MS2 run on rhombohedral intermetallic RuCoAl4(11-20) surface in R-3m, rhombohedral, film thickness 4.0 Å finished: average DOS within approximately ±0.2 eV of the Fermi level = 0.530 states/eV per atom
r2SCAN run on trigonal C2GePb3 in P3m1, trigonal finished: a = 3.956 Å, unit-cell parameter c = 10.13 Å
PBE run on cubic C4Si3Sn in P-43m, cubic finished: formation energy from the elements = 0.08 eV/atom
PBE run on orthorhombic copper germanium selenide(010) surface, film thickness 17.8 Å (remark: doubtful) finished: average DOS within approximately ±0.2 eV of the Fermi level = 0.155 states/eV per atom